compound  symmetry  case  method  result
SnPb2SeTe2  P-3m1, no. 164  ε = +2.4% along [11-20], all other strain components zero  DFT-r2SCAN  energy relative to the unstrained cell 4.444 meV/atom; uniaxial stress, positive in tension 1.824 GPa
SnGeSi4  Imm2  +0.5% biaxial strain in the (001) plane  DFT-PBEsol  energy relative to the unstrained cell 0.448 meV/atom; mean in-plane stress, positive in tension 0.669 GPa